Simulation summary

With r²SCANh, we obtain for Ag3SBr (silver sulfobromide) in C2, monoclinic (without spin polarization) an energy of formation of -0.29 eV/atom.
Calculations on LiAl5Sb5I in Pmn2_1, orthorhombic with r²SCAN+rVV10 yield an energy of formation of -0.40 eV/atom.
Calculations on Ir2Sn4GeSi in P21 with r2SCAN meta-GGA yield an energy of formation of -0.18 eV/atom.
With r²SCAN+U, we obtain for RaHf3V8O24 in P-1 an energy of formation of -2.80 eV/atom.
Calculations on Ca2SnSb(SO4)6 in R3 (no spin) with r²SCANh yield an energy of formation of -1.75 eV/atom.
With vdW-DF3-opt2, we obtain for Al2S3 in I41/amd an energy of formation of -1.18 eV/atom. Measurements on Al2S3 (P61) find a formation enthalpy of -172.9 kcal/mol (298 K, combustion microbomb calorimetry).
With r2SCAN meta-GGA, we obtain for KGa9Sn2O16 in R-3m, rhombohedral an energy of formation of -1.98 eV/atom.
Calculations on CuGa2O3(OH) in P1, triclinic with r²SCAN+D4 yield an energy of formation of -1.47 eV/atom.
With r2SCAN meta-GGA, we obtain for KGaH3 in P2_1/c, monoclinic an energy of formation of -0.26 eV/atom.
With r2SCAN meta-GGA, we obtain for Ba2Ca3Si2N6 in C2/m, monoclinic an energy of formation of -1.22 eV/atom.
Calculations on Ba9W7O27 in R-3m with r2SCAN meta-GGA yield an energy of formation of -2.81 eV/atom.
Calculations on NaBC in P-6m2, hexagonal with r2SCAN meta-GGA yield an energy of formation of -0.11 eV/atom.
With HSE06 hybrid DFT, we obtain for Li20Sr10GeSi8O36(O2)2 in P1 an energy of formation of -2.56 eV/atom.
Calculations on CaY12Zr2MoO24 in P-1, triclinic with r2SCAN meta-GGA yield an energy of formation of -3.63 eV/atom.
With r2SCAN meta-GGA, we obtain for PdAsO4 in P2/m, monoclinic an energy of formation of -0.83 eV/atom.
Calculations on Sc3Hf2Si3 in P6_3/mcm, hexagonal with r2SCAN meta-GGA yield an energy of formation of -0.76 eV/atom.
Calculations on KPd2 in P6_3/mmc, hexagonal with r2SCAN meta-GGA yield an energy of formation of -0.01 eV/atom.
Calculations on V4C3 in Cmmm, orthorhombic with r2SCAN meta-GGA yield an energy of formation of -0.58 eV/atom.
Calculations on Mn2ZrO6 in Pbcn, orthorhombic with r2SCAN meta-GGA yield an energy of formation of -2.57 eV/atom.
Calculations on Ni2BeSi2 in P-3m1 with r2SCAN meta-GGA yield an energy of formation of -0.47 eV/atom.
With r2SCAN meta-GGA, we obtain for LaNiZn in P-62m, hexagonal an energy of formation of -0.35 eV/atom.
Calculations on CoNi2Se in P4/nmm, tetragonal with r2SCAN meta-GGA yield an energy of formation of -0.13 eV/atom.
Calculations on LiCdAlF6 in P6_322, hexagonal with r²SCAN+rVV10 yield an energy of formation of -3.29 eV/atom.
Calculations on Ta2RuAu in I4/mmm, tetragonal with r2SCAN meta-GGA yield an energy of formation of -0.20 eV/atom.
Calculations on B9C2N9 in P1, triclinic with r²SCAN+rVV10 yield an energy of formation of -1.23 eV/atom.
With r2SCAN meta-GGA, we obtain for Ta3C2As2 in R-3m an energy of formation of -0.46 eV/atom.
Calculations on Th3ZrO8 in R-3m, rhombohedral with r2SCAN meta-GGA yield an energy of formation of -4.03 eV/atom.
Calculations on Co8ZnAl7 in Pm-3m, cubic with r2SCAN meta-GGA yield an energy of formation of -0.46 eV/atom.
With r2SCAN meta-GGA, we obtain for L21 SmAg2In an energy of formation of -0.43 eV/atom.
Calculations on Sc2IrTe6 in P-3m1 with r²SCAN+rVV10 yield an energy of formation of -0.81 eV/atom.
Calculations on BaNdFeO4 in Pnma, orthorhombic with r²SCAN+U yield an energy of formation of -2.87 eV/atom.
With r2SCAN meta-GGA, we obtain for MgMoN2 in R-3m, rhombohedral an energy of formation of -0.80 eV/atom.